BNB(ads) on Ru(10-15) | rev-vdW-DF2 | shortest bond from adsorbate B to surface Ru 2.22 Å | shortest bond from adsorbate N to surface Ru 2.16 Å | B-N bond length within the adsorbate 1.44 Å